## CsC8 in P6/mmm, r2SCAN structure
PBEsol + Boltzmann transport with a constant relaxation time results
remark: the same calculation in r2SCAN missed its lab check on Hall coefficients for a constant mean free path; so anisotropic that a polycrystal's value can lie far from the mean
295 K ordinary Hall coeff. (low field, B along a, − for electrons, + for holes): -5.57 ×10⁻¹⁰ m³/C
normal Hall coefficient at 295 K in a weak magnetic field parallel to c (negative for n-type conduction): 2.56 ×10⁻¹⁰ m³/C
ordinary R<sub>H</sub> at 295 K (low-field limit, directional average, negative if electron-like): -2.86 ×10⁻¹⁰ m³/C

## LiZnGe in P-6m2, crystal structure from r2SCAN
PBEsol + Boltzmann transport with a constant mean free path results
remark: the same calculation in r2SCAN missed its lab check; so anisotropic that a polycrystal's value can lie far from the mean
295 K ordinary Hall coeff. (low field, B along a, − for electrons, + for holes): 10.3 ×10⁻¹⁰ m³/C
normal Hall coefficient at 295 K in a weak magnetic field parallel to c (negative for n-type conduction): 4.56 ×10⁻¹⁰ m³/C
ordinary R<sub>H</sub> at 295 K (low-field limit, directional average, negative if electron-like): 8.40 ×10⁻¹⁰ m³/C

## ZrGeSb in P4/nmm, crystal structure from r2SCAN
PBEsol + Boltzmann transport with a constant relaxation time results
remark: the same calculation in r2SCAN missed its lab check on Hall coefficients for a constant mean free path; a component's sign depends on the scattering that is assumed; so anisotropic that a polycrystal's value can lie far from the mean
295 K ordinary Hall coeff. (low field, B along a, − for electrons, + for holes): -1.24 ×10⁻¹⁰ m³/C
normal Hall coefficient at 295 K in a weak magnetic field parallel to c (negative for n-type conduction): 2.59 ×10⁻¹⁰ m³/C
ordinary R<sub>H</sub> at 295 K (low-field limit, directional average, negative if electron-like): 0.040 ×10⁻¹⁰ m³/C

## Mg<sub>2</sub>Ir<sub>5</sub>GeB<sub>2</sub> in P4/mbm, crystal structure from r2SCAN
HSE06 + Boltzmann transport with a constant mean free path results
remark: the same calculation in r2SCAN missed its lab check; a component's sign depends on the scattering that is assumed; so anisotropic that a polycrystal's value can lie far from the mean
295 K ordinary Hall coeff. (low field, B along a, − for electrons, + for holes): 3.83 ×10⁻¹⁰ m³/C
normal Hall coefficient at 295 K in a weak magnetic field parallel to c (negative for n-type conduction): 1.29 ×10⁻¹⁰ m³/C
ordinary R<sub>H</sub> at 295 K (low-field limit, directional average, negative if electron-like): 2.98 ×10⁻¹⁰ m³/C

## hexagonal close-packed Os, crystal structure from r2SCAN
HSE06 + Boltzmann transport with a constant mean free path results
remark: the same calculation in r2SCAN missed its lab check; the mean Hall coefficient's sign depends on the scattering that is assumed
295 K ordinary Hall coeff. (low field, B along a, − for electrons, + for holes): 0.120 ×10⁻¹⁰ m³/C
normal Hall coefficient at 295 K in a weak magnetic field parallel to c (negative for n-type conduction): -0.518 ×10⁻¹⁰ m³/C
ordinary R<sub>H</sub> at 295 K (low-field limit, directional average, negative if electron-like): -0.093 ×10⁻¹⁰ m³/C

## fcc Ca in Fm-3m
PBEsol + Boltzmann transport with electron-phonon scattering results
remark: the same calculation in r2SCAN missed its lab check on Hall coefficients for a constant mean free path
ordinary R<sub>H</sub> at 295 K (low-field limit, negative if electron-like): -2.34 ×10⁻¹⁰ m³/C
Hall mobility limited by electron-phonon scattering at T = 295 K: 24 cm²/(V s)

## TiIr in P4/mmm, crystal structure from r2SCAN
r²SCAN + Boltzmann transport with a constant mean free path results
remark: this method missed its lab check; the lattice has imaginary phonons at 295 K in one or more functionals; the mean Hall coefficient's sign depends on the scattering that is assumed; the bands' parts of the mean Hall coefficient nearly cancel, so unequal scattering could change even its sign
295 K ordinary Hall coeff. (low field, B along a, − for electrons, + for holes): 0.167 ×10⁻¹⁰ m³/C
normal Hall coefficient at 295 K in a weak magnetic field parallel to c (negative for n-type conduction): -1.08 ×10⁻¹⁰ m³/C
ordinary R<sub>H</sub> at 295 K (low-field limit, directional average, negative if electron-like): -0.251 ×10⁻¹⁰ m³/C

## Ca<sub>2</sub>Au<sub>2</sub>Pb in P4/mbm, crystal structure from r2SCAN
r²SCAN+SOC + Boltzmann transport with a constant relaxation time results
remark: the same calculation in r2SCAN missed its lab check on Hall coefficients for a constant mean free path; the mean Hall coefficient's sign depends on the scattering that is assumed
295 K ordinary Hall coeff. (low field, B along a, − for electrons, + for holes): 1.17 ×10⁻¹⁰ m³/C
normal Hall coefficient at 295 K in a weak magnetic field parallel to c (negative for n-type conduction): 4.99 ×10⁻¹⁰ m³/C
ordinary R<sub>H</sub> at 295 K (low-field limit, directional average, negative if electron-like): 2.44 ×10⁻¹⁰ m³/C

## LuNiSn in Pnma, r2SCAN structure, axes b < a < c
HSE06 + Boltzmann transport with a constant relaxation time results
remark: the same calculation in r2SCAN missed its lab check on Hall coefficients for a constant mean free path
295 K ordinary Hall coeff. (low field, B along a, − for electrons, + for holes): 6.98 ×10⁻¹⁰ m³/C
ordinary R<sub>H</sub> at 295 K (H ∥ b, low-field limit, negative if electron-like): -0.072 ×10⁻¹⁰ m³/C
normal Hall coefficient at 295 K in a weak magnetic field parallel to c (negative for n-type conduction): 2.63 ×10⁻¹⁰ m³/C
ordinary R<sub>H</sub> at 295 K (low-field limit, directional average, negative if electron-like): 3.18 ×10⁻¹⁰ m³/C

## Rh<sub>5</sub>Si<sub>3</sub> in Pbam, r²SCAN geometry, c < a < b setting
PBEsol + Boltzmann transport with a constant mean free path results
remark: the same calculation in r2SCAN missed its lab check
295 K ordinary Hall coeff. (low field, B along a, − for electrons, + for holes): 2.55 ×10⁻¹⁰ m³/C
ordinary R<sub>H</sub> at 295 K (H ∥ b, low-field limit, negative if electron-like): 2.68 ×10⁻¹⁰ m³/C
normal Hall coefficient at 295 K in a weak magnetic field parallel to c (negative for n-type conduction): -0.114 ×10⁻¹⁰ m³/C
ordinary R<sub>H</sub> at 295 K (low-field limit, directional average, negative if electron-like): 1.71 ×10⁻¹⁰ m³/C

## shandite-type Pd<sub>3</sub>Tl<sub>2</sub>S<sub>2</sub>, crystal structure from r2SCAN
LAK + Boltzmann transport with a constant mean free path results
remark: the same calculation in r2SCAN missed its lab check; a component's sign depends on the scattering that is assumed
295 K ordinary Hall coeff. (low field, B along a, − for electrons, + for holes): -6.59 ×10⁻¹⁰ m³/C
normal Hall coefficient at 295 K in a weak magnetic field parallel to c (negative for n-type conduction): -1.58 ×10⁻¹⁰ m³/C
ordinary R<sub>H</sub> at 295 K (low-field limit, directional average, negative if electron-like): -4.92 ×10⁻¹⁰ m³/C

## Ta<sub>2</sub>V<sub>3</sub>Si in P6<sub>3</sub>/mmc, crystal structure from r2SCAN
LAK + Boltzmann transport with a constant mean free path results
remark: the same calculation in r2SCAN missed its lab check
295 K ordinary Hall coeff. (low field, B along a, − for electrons, + for holes): 3.70 ×10⁻¹⁰ m³/C
normal Hall coefficient at 295 K in a weak magnetic field parallel to c (negative for n-type conduction): -3.44 ×10⁻¹⁰ m³/C
ordinary R<sub>H</sub> at 295 K (low-field limit, directional average, negative if electron-like): 1.32 ×10⁻¹⁰ m³/C

## La3Al11 in Immm, r2SCAN structure, axes a < b < c
r²SCAN + Boltzmann transport with a constant mean free path results
remark: this method missed its lab check; the mean Hall coefficient's sign depends on the scattering that is assumed; the bands' parts of the mean Hall coefficient nearly cancel, so unequal scattering could change even its sign
295 K ordinary Hall coeff. (low field, B along a, − for electrons, + for holes): -3.33 ×10⁻¹⁰ m³/C
ordinary R<sub>H</sub> at 295 K (H ∥ b, low-field limit, negative if electron-like): -0.613 ×10⁻¹⁰ m³/C
normal Hall coefficient at 295 K in a weak magnetic field parallel to c (negative for n-type conduction): -0.059 ×10⁻¹⁰ m³/C
ordinary R<sub>H</sub> at 295 K (low-field limit, directional average, negative if electron-like): -1.33 ×10⁻¹⁰ m³/C

## La3Pd4Si4 in Immm, r2SCAN structure, axes a < b < c
HSE06 + Boltzmann transport with a constant relaxation time results
remark: the same calculation in r2SCAN missed its lab check on Hall coefficients for a constant mean free path; so anisotropic that a polycrystal's value can lie far from the mean
295 K ordinary Hall coeff. (low field, B along a, − for electrons, + for holes): 3.61 ×10⁻¹⁰ m³/C
ordinary R<sub>H</sub> at 295 K (H ∥ b, low-field limit, negative if electron-like): 2.45 ×10⁻¹⁰ m³/C
normal Hall coefficient at 295 K in a weak magnetic field parallel to c (negative for n-type conduction): -1.99 ×10⁻¹⁰ m³/C
ordinary R<sub>H</sub> at 295 K (low-field limit, directional average, negative if electron-like): 1.36 ×10⁻¹⁰ m³/C

## Pd<sub>3</sub>In in Pm-3m, crystal structure from r2SCAN
r²SCAN + Boltzmann transport with a constant relaxation time results
remark: this method missed its lab check on Hall coefficients for a constant mean free path; the mean Hall coefficient's sign depends on the scattering that is assumed
ordinary R<sub>H</sub> at 295 K (low-field limit, negative if electron-like): -1.03 ×10⁻¹⁰ m³/C

## ReGa<sub>3</sub> in P4<sub>2</sub>/mnm, crystal structure from r2SCAN
r²SCAN + Boltzmann transport with a constant mean free path results
remark: this method missed its lab check; the bands' parts of the mean Hall coefficient nearly cancel, so unequal scattering could change even its sign
295 K ordinary Hall coeff. (low field, B along a, − for electrons, + for holes): 5.82 ×10⁻¹⁰ m³/C
normal Hall coefficient at 295 K in a weak magnetic field parallel to c (negative for n-type conduction): -21.6 ×10⁻¹⁰ m³/C
ordinary R<sub>H</sub> at 295 K (low-field limit, directional average, negative if electron-like): -3.31 ×10⁻¹⁰ m³/C

## B32 NaTl, crystal structure from r2SCAN
r²SCAN+SOC + Boltzmann transport with a constant relaxation time results
remark: the same calculation in r2SCAN missed its lab check on Hall coefficients for a constant mean free path; the lattice has imaginary phonons at 295 K in one or more functionals
ordinary R<sub>H</sub> at 295 K (low-field limit, negative if electron-like): -13.0 ×10⁻¹⁰ m³/C

## Heusler CuAuZn<sub>2</sub> in Fm-3m, crystal structure from r2SCAN
r²SCAN + Boltzmann transport with a constant relaxation time results
remark: this method missed its lab check on Hall coefficients for a constant mean free path; the lattice has imaginary phonons at 295 K in one or more functionals
ordinary R<sub>H</sub> at 295 K (low-field limit, negative if electron-like): 0.411 ×10⁻¹⁰ m³/C

## pyrite-type SiP<sub>2</sub> in Pa-3, crystal structure from r2SCAN
LAK + Boltzmann transport with a constant mean free path results
remark: the same calculation in r2SCAN missed its lab check; the mean Hall coefficient's sign depends on the scattering that is assumed
ordinary R<sub>H</sub> at 295 K (low-field limit, negative if electron-like): 22.2 ×10⁻¹⁰ m³/C

## BaAl<sub>2</sub>Ge<sub>2</sub> in I4/mmm, crystal structure from r2SCAN
LAK + Boltzmann transport with a constant mean free path results
remark: the same calculation in r2SCAN missed its lab check
295 K ordinary Hall coeff. (low field, B along a, − for electrons, + for holes): 21.9 ×10⁻¹⁰ m³/C
normal Hall coefficient at 295 K in a weak magnetic field parallel to c (negative for n-type conduction): -2.55 ×10⁻¹⁰ m³/C
ordinary R<sub>H</sub> at 295 K (low-field limit, directional average, negative if electron-like): 13.7 ×10⁻¹⁰ m³/C

## LuNiGa2 in Cmcm, r2SCAN structure, axes a < c < b
r²SCAN + Boltzmann transport with a constant mean free path results
remark: this method missed its lab check
295 K ordinary Hall coeff. (low field, B along a, − for electrons, + for holes): 2.18 ×10⁻¹⁰ m³/C
ordinary R<sub>H</sub> at 295 K (H ∥ b, low-field limit, negative if electron-like): 6.71 ×10⁻¹⁰ m³/C
normal Hall coefficient at 295 K in a weak magnetic field parallel to c (negative for n-type conduction): 2.59 ×10⁻¹⁰ m³/C
ordinary R<sub>H</sub> at 295 K (low-field limit, directional average, negative if electron-like): 3.82 ×10⁻¹⁰ m³/C

## TiRhSi in Pnma, r2SCAN structure, axes b < a < c
r²SCAN + Boltzmann transport with a constant mean free path results
remark: this method missed its lab check; a component's sign depends on the scattering that is assumed; the bands' parts of the mean Hall coefficient nearly cancel, so unequal scattering could change even its sign
295 K ordinary Hall coeff. (low field, B along a, − for electrons, + for holes): -0.828 ×10⁻¹⁰ m³/C
ordinary R<sub>H</sub> at 295 K (H ∥ b, low-field limit, negative if electron-like): 2.23 ×10⁻¹⁰ m³/C
normal Hall coefficient at 295 K in a weak magnetic field parallel to c (negative for n-type conduction): 0.769 ×10⁻¹⁰ m³/C
ordinary R<sub>H</sub> at 295 K (low-field limit, directional average, negative if electron-like): 0.724 ×10⁻¹⁰ m³/C

## La<sub>3</sub>Ga in Pm-3m, crystal structure from r2SCAN
r²SCAN+SOC + Boltzmann transport with a constant mean free path results
remark: the same calculation in r2SCAN missed its lab check; the lattice has imaginary phonons at 295 K in one or more functionals
ordinary R<sub>H</sub> at 295 K (low-field limit, negative if electron-like): -1.53 ×10⁻¹⁰ m³/C

## ScAu<sub>4</sub> in I4/m, crystal structure from r2SCAN
HSE06 + Boltzmann transport with a constant mean free path results
remark: the same calculation in r2SCAN missed its lab check; a component's sign depends on the scattering that is assumed
295 K ordinary Hall coeff. (low field, B along a, − for electrons, + for holes): 3.82 ×10⁻¹⁰ m³/C
normal Hall coefficient at 295 K in a weak magnetic field parallel to c (negative for n-type conduction): -0.066 ×10⁻¹⁰ m³/C
ordinary R<sub>H</sub> at 295 K (low-field limit, directional average, negative if electron-like): 2.52 ×10⁻¹⁰ m³/C